{"compound": "Zr6CuSn", "space_group": "Pm-3, #200", "method": "PET-OMat-S (machine-learned potential)", "compression modulus [GPa]": 100}